Crystal & Case & Theory & Remark & Electric quadrupole coupling constant C_Q of the O-17 nucleus [MHz] & Electric field gradient asymmetry parameter \\
\hline
a-InGaZnO$_4$ (low density, 5.53 g/cc) & O atom (bonded to 3 Ga; 3.03 Å from the defect) at interstitial H (charge -1; as a hydroxyl; nearest metals Ga at 2.4 Å, Zn at 2.5 Å, Zn at 2.5 Å, Zn at 2.9 Å and Ga at 3.1 Å) & r2SCAN & such values missed their lab check; a learned potential made the glass; it may ionize in a larger cell; metals trap two of the electrons, and in HSE06 such forms are almost never as stable as charge +1; includes a lasting rearrangement of the glass & 5.56 & 0.40 \\